Calculated properties

hydroxylated α-Al2O3(0001), with 15.3 bridging OH per nm², C atom (in C13H17HfO; bonded to 3 H and C; C-C 1.50 Å) of the adsorbed product of the step O-H* + Hf(MeCp)2Me(OMe) → O-Hf(MeCp)2(OMe)* + CH4, coverage 0.73 per nm² by r²SCAN ΔSCF on r²SCAN+rVV10 geometries (remark: its lab check passed, but had no case like this; the product may have lower forms) => binding energy Eb of the carbon 1s level with respect to the vacuum level of the surface without adsorbates (calibrated to one measured line) 289.26 eV
hydroxylated monoclinic HfO2(-111), with 2.3 terminal OH and 2.3 bridging OH per nm², C atom (bonded to 3 H and Al) of intact adsorbed AlMe2(OiPr), coverage 0.76 per nm² by HSE06 ΔSCF on r²SCAN+rVV10 geometries (remark: its lab check passed, but had no case like this) => binding energy Eb of the carbon 1s level with respect to the vacuum level of the surface without adsorbates (calibrated to one measured line) 287.88 eV
H-covered Si(100)-p(2×1) with all dimers doubly occupied (one H per dimer Si), C atom (in C6H18N3Ti; bonded to 3 H and N; one of 6 alike) of the adsorbed product of the step Si-H* + Ti(NMe2)4 → Si-Ti(NMe2)3* + HNMe2, coverage 0.85 per nm² by r²SCAN ΔSCF on r²SCAN+rVV10 geometries (remark: its lab check passed, but had no case like this; the product may have lower forms) => binding energy Eb of the carbon 1s level with respect to the vacuum level of the surface without adsorbates (calibrated to one measured line) 290.93 eV
dried amorphous SiO2, with strained, exposed Si and 1.4 free OH per nm², C atom (bonded to H, O and 2 C) of intact adsorbed AlMe2(OiPr), coverage 0.69 per nm² by HSE06 ΔSCF on r²SCAN+rVV10 geometries (remark: its lab check passed, but had no case like this; one small patch, and a learned potential made the glass; the surface is metastable, as it has a lower form; at best metastable, as a reacted form is lower) => binding energy Eb of the carbon 1s level with respect to the vacuum level of the surface without adsorbates (calibrated to one measured line) 292.87 eV
clean NiSi(010) slab (Miller indices referred to the Pnma cell with b shortest), C atom (bonded to O and W, and to Ni of the surface; one of 2 alike) of intact adsorbed W(CO)6, coverage 0.89 per nm² by r²SCAN ΔSCF on r²SCAN+rVV10 geometries (remark: its lab check passed, but had no case like this; the thin slab distorts; the surface is metastable, as it has a lower form; a bond of the surface opens) => binding energy of the C 1s photoemission line (zero at the Fermi level, calibrated using one measured line) 285.77 eV
bare monoclinic ZrO2(-111), C atom (bonded to H, N and C; one of 2 alike) of intact adsorbed pyridine, coverage 0.75 per nm² by r²SCAN ΔSCF on r²SCAN+rVV10 geometries (remark: its lab check passed, but had no case like this) => binding energy Eb of the carbon 1s level with respect to the vacuum level of the surface without adsorbates (calibrated to one measured line) 291.33 eV
bare Ru(0001), C atom (bonded to H and 2 C, and to Ru of the surface; one of 2 alike) of intact adsorbed Mo(C6H6)2, coverage 0.99 per nm² by RPBE ΔSCF on r²SCAN+rVV10 geometries (remark: its lab check passed, but had no case like this; partly dissociated, with a bond stretched by over 18%; at best metastable, as a reacted form is lower) => binding energy of the C 1s photoemission line (zero at the Fermi level, calibrated using one measured line) 284.41 eV
β-Si3N4(0001) (6.0 NH2/nm², 6.0 NH/nm²), C atom (in C2H6In; bonded to 3 H and In; one of 2 alike) of the adsorbed product of the step N-H* + InMe3 → N-InMe2* + CH4, coverage 0.67 per nm² by r²SCAN ΔSCF on r²SCAN+rVV10 geometries (remark: its lab check passed, but had no case like this; the product may have lower forms) => binding energy Eb of the carbon 1s level with respect to the vacuum level of the surface without adsorbates (calibrated to one measured line) 287.32 eV
bare RuAl (110) substrate, C atom (in C4H4S; bonded to H and C, and to Al and 2 Ru of the surface) of reacted thiophene (rearranged), coverage 1.00 per nm² by PBEsol ΔSCF on r²SCAN+rVV10 geometries (remark: its lab check passed, but had no case like this; other products may be lower) => binding energy of the C 1s photoemission line (zero at the Fermi level, calibrated using one measured line) 283.85 eV
pristine Mo(110), C atom (in C8H10O2Ru; bonded to 2 H, C and Ru; one of 2 alike) of the adsorbed product of the step Ru(dmbd)(CO)3 → Ru(dmbd)(CO)2* + CO* (dmbd = 2,3-dimethylbutadiene), coverage 0.89 per nm² by RPBE ΔSCF on r²SCAN+rVV10 geometries (remark: its lab check passed, but had no case like this; the product may have lower forms) => binding energy of the C 1s photoemission line (zero at the Fermi level, calibrated using one measured line) 283.65 eV
Si0.5Ge0.5(100) with all dimers as OH–Si–Ge–H, alternating in orientation along the row, C atom (in C6H18HfN3; bonded to 3 H and N; one of 6 alike) of the adsorbed product of the step O-H* + Hf(NMe2)4 → O-Hf(NMe2)3* + HNMe2, coverage 0.82 per nm² by PBEsol ΔSCF on r²SCAN+rVV10 geometries (remark: its lab check passed, but had no case like this; one random arrangement of the alloy; the product may have lower forms) => binding energy Eb of the carbon 1s level with respect to the vacuum level of the surface without adsorbates (calibrated to one measured line) 290.29 eV